La5Ir2 [C2/c] / r2SCAN / volume: 30.6 Å³ per atom